{"formula": "wet-etch step in which aqueous F⁻ together with NH4⁺ breaks the Si-Ge bond of SiH(GeH3)2-GeH3 (cluster model for SiGe)", "case": "associative route in 1 M pre-associated etchant with 3 extra explicit solvent waters", "xc": "ωB97M-V/SMD//B3LYP-D4", "remark": "this method missed its lab check; ωB97M-V's barriers for Ge and SiGe are far above those from measured etch rates", "maximum Gibbs energy rise from the reactants or any minimum to a later transition state at 25 °C [kJ/mol]": 93.2, "log10(k_Eyring/s⁻¹) per bond at 25 °C with 1 mol/L pre-associated etchant": -3.5}
{"formula": "aqueous reaction Si(NHSiH3)2(OH)-NHSiH3 + F⁻ + NH4⁺ (Si–N cleavage, silicon nitride cluster model)", "case": "3 additional explicit water molecules, 1 M preassociated etchant, alternative associative pathway, not the lowest path found", "xc": "PBE0-D3(BJ)/SMD//B3LYP-D4", "remark": "this method missed its lab check; ωB97M-V's Si-N barriers are far below those from measured etch rates", "maximum Gibbs energy rise from the reactants or any minimum to a later transition state at 25 °C [kJ/mol]": 49.0}
{"formula": "the aqueous cleavage of the Si-Si bond of SiF3-Si(SiH3)(GeH3)2 (a cluster model of SiGe) by F⁻", "case": "3 further explicit waters, etchant at 1 mol/L, an alternative to the lowest path found, associative path", "xc": "ωB97M-V/SMD//B3LYP-D4", "remark": "this method missed its lab check; rough, as a constrained structure stands in for a saddle", "maximum Gibbs energy rise from the reactants or any minimum to a later transition state at 25 °C [kJ/mol]": 48.0}
{"formula": "aqueous cleavage of the Si-P bond of SiH2(OH)-PH2 (a cluster model of phosphorus-doped silicon) by water (helped by NH3)", "case": "microsolvated by 3 extra waters, 1 mol/L etchant, associative route", "xc": "PBE0-D3(BJ)/SMD//B3LYP-D4", "remark": "this method missed its lab check", "maximum Gibbs energy rise from the reactants or any minimum to a later transition state at 25 °C [kJ/mol]": 44.0, "log₁₀(k_TST/s⁻¹) per bond (25 °C, [etchant] = 1 M)": 5.1}
{"formula": "aqueous oxidation of the Si-H bond of Si-H at a corner of a ten-atom cage cut from silicon and capped with H, as on a (111) face (a cluster model of silicon) by ClO⁻", "case": "microsolvated by 3 additional waters, etchant at 1 mol L⁻¹, alternative to the lowest-energy path found, oxidation in a single step", "xc": "r2SCAN-D4/SMD//B3LYP-D4", "remark": "this method missed its lab check; only the oxidant's O transfer was searched, and its Cl transfer may be much faster", "maximum Gibbs energy rise from the reactants or any minimum to a later transition state at 25 °C [kJ/mol]": 49.4}
{"formula": "aqueous Ge(OGeH3)2(OH)-OGeH3 + H2O2 reaction (Ge–O cleaved, etchant O–O bond preserved, GeO2 cluster model)", "case": "microsolvated by 3 extra waters, 1 mol/L etchant, associative route", "xc": "ωB97M-V/SMD//B3LYP-D4", "remark": "this method missed its lab check", "maximum Gibbs energy rise from the reactants or any minimum to a later transition state at 25 °C [kJ/mol]": 70.0, "log₁₀(k_TST/s⁻¹) per bond (25 °C, [etchant] = 1 M)": 0.5, "log_10 of the second-order transition-state theory rate constant per bond in M⁻¹ s⁻¹ (25 °C, dilute limit)": 0.5}
{"formula": "hydrolysis of the Ti-O bond of Ti(OSiH3)2(OH)-OSiH3 under acidic conditions with H3O⁺ in aqueous solution (cluster model of a silicate of Ti)", "case": "3 extra explicit H2O, [etchant] = 1 M, hydrolysis pathway", "xc": "LC-ωPBE-D3(BJ)/SMD//B3LYP-D4", "remark": "this method missed its lab check; the metal has fewer neighbors than in many solids, so may react far more easily than its film; the metal may hold too few waters; ωB97M-V's barriers on metals are below measured ones; forms with a further bridge, which can be much lower, were left out", "maximum Gibbs energy rise from the reactants or any minimum to a later transition state at 25 °C [kJ/mol]": 53.9, "log₁₀(k_TST/s⁻¹) per bond (25 °C, [etchant] = 1 M)": 3.3}
{"formula": "aqueous-phase scission of the scandium–oxygen bond in Sc(OH)F(H2O)-OSc(OH)2(H2O) (a molecular model for Sc2O3) by H3PO4", "case": "3 additional explicit water molecules, 1 M etchant, alternative to the lowest pathway found, incoming group binds to the metal first", "xc": "ωB97M-V/SMD//B3LYP-D4", "remark": "this method missed its lab check; the metal has fewer neighbors than in many solids, so may react far more easily than its film; the metal may hold too few waters; ωB97M-V's barriers on metals are below measured ones; forms with a further bridge, which can be much lower, were left out", "maximum Gibbs energy rise from the reactants or any minimum to a later transition state at 25 °C [kJ/mol]": 52.1}
{"formula": "rupture of the Si–O linkage of Si(OH)F2-OSi(OH)3 (a molecular model of SiO2) on attack by HF together with H3PO4 in water", "case": "3 additional explicit water molecules, 1 M preassociated etchant, alternative associative pathway, not the lowest path found", "xc": "PBE0-D3(BJ)/SMD//B3LYP-D4", "remark": "this method missed its lab check", "maximum Gibbs energy rise from the reactants or any minimum to a later transition state at 25 °C [kJ/mol]": 35.7}
{"formula": "oxidation by aqueous peracetic acid (PAA) of the Si-H bond in silicon modeled as a SiH(SiH3)(OH)-H cluster", "case": "extra explicit H2O: 3, etchant: 1 mol/L, reaction type: multistep oxidation", "xc": "PBE0-D3(BJ)/SMD//B3LYP-D4", "remark": "this method missed its lab check", "maximum Gibbs energy rise from the reactants or any minimum to a later transition state at 25 °C [kJ/mol]": 81.3, "log₁₀(k_TST/s⁻¹) per bond (25 °C, [etchant] = 1 M)": -1.5}
{"formula": "aqueous cleavage of the Si-C bond of SiF3-CH2NH2 (a cluster model of a low-k film, as made or after a plasma) by OH⁻", "case": "microsolvated by 3 extra waters, 1 mol/L etchant, associative route", "xc": "PBE0-D3(BJ)/SMD//B3LYP-D4", "remark": "this method missed its lab check", "maximum Gibbs energy rise from the reactants or any minimum to a later transition state at 25 °C [kJ/mol]": 115.9, "log₁₀(k_TST/s⁻¹) per bond (25 °C, [etchant] = 1 M)": -7.5}
{"formula": "aqueous Si(GeH3)(OH)2-GeH3 + OH⁻ reaction (Si–Ge cleavage, SiGe cluster model)", "case": "microsolvated by 6 extra waters, 1 mol/L etchant, associative route", "xc": "PBE0-D3(BJ)/SMD//B3LYP-D4", "remark": "this method missed its lab check; ωB97M-V's barriers for Ge and SiGe are far above those from measured etch rates", "maximum Gibbs energy rise from the reactants or any minimum to a later transition state at 25 °C [kJ/mol]": 62.8, "log₁₀(k_TST/s⁻¹) per bond (25 °C, [etchant] = 1 M)": 1.8}
{"formula": "aqueous-phase reaction SiF3-Si(GeH3)3 + H2O (Si–Si cleavage, SiGe cluster model)", "case": "3 additional explicit water molecules, pure water, associative pathway, not the lowest one found", "xc": "LC-ωPBE-D3(BJ)/SMD//B3LYP-D4", "remark": "this method missed its lab check", "maximum Gibbs energy rise from the reactants or any minimum to a later transition state at 25 °C [kJ/mol]": 96.4}
{"formula": "the aqueous cleavage of the Ge-Ge bond of Ge(GeH3)(OH)2-GeH3 (a cluster model of germanium) by HF2⁻", "case": "no further explicit waters, etchant at 1 mol/L, associative path", "xc": "ωB97M-V/C-PCM//B3LYP-D4", "remark": "this method missed its lab check; with so few waters the barrier may be far off; ωB97M-V's barriers for Ge and SiGe are far above those from measured etch rates", "maximum Gibbs energy rise from the reactants or any minimum to a later transition state at 25 °C [kJ/mol]": 95.5, "log₁₀(k_TST/s⁻¹) per bond (25 °C, [etchant] = 1 M)": -3.9}
{"formula": "Si-H bond of SiH2(NH2)-H, a model cluster for hydrogen-rich nitride or polysilazane, oxidized by aqueous HO2⁻", "case": "extra explicit H2O: 3, etchant: 1 mol/L, reaction type: multistep oxidation", "xc": "LC-ωPBE-D3(BJ)/SMD//B3LYP-D4", "remark": "this method missed its lab check; probably overstates the barrier, as another protonated group would leave first", "maximum Gibbs energy rise from the reactants or any minimum to a later transition state at 25 °C [kJ/mol]": 96.2, "log₁₀(k_TST/s⁻¹) per bond (25 °C, [etchant] = 1 M)": -4.1}
{"formula": "the aqueous oxidation of the Si-H bond of Si(SiH3)2(OH)-H (a cluster model of silicon) by H2SO5", "case": "3 further explicit waters, etchant at 1 mol/L, its parts already together, multistep oxidation", "xc": "r2SCAN-D4/SMD//B3LYP-D4", "remark": "this method missed its lab check", "maximum Gibbs energy rise from the reactants or any minimum to a later transition state at 25 °C [kJ/mol]": 76.1, "log10(k_Eyring/s⁻¹) per bond at 25 °C with 1 mol/L pre-associated etchant": -0.5}